Simulation summary

At the GGA-PBEsol level, rhombohedral ReAgF6 in #148 shows a magnetic moment per atom of 0.25 μB per atom.